Calculated properties

1. GeSi7C2 (R3m), -3% biaxial strain in the (0001) plane, other dimensions held: PET-MAD-S 1.6 (machine-learned potential) (remark: without LO-TO splitting) ω_max(Γ) 800 cm^-1
2. Ag1 Mg2 Y3 (#123): PET-OMat-S (machine-learned potential) bulk modulus 46 GPa
3. Ge5 Si3 Zr4 (#8): BEEF-vdW density of states within about 0.4 eV of the Fermi energy 0.318 states/eV per atom, mixing enthalpy with respect to Cmcm ZrSi₂ and Cmcm ZrGe₂ 22.83 meV per atom
4. Hg1 S2 Te1 Zn2 (#44): PET-MAD-S 1.6 (machine-learned potential) formation enthalpy -0.62 eV per atom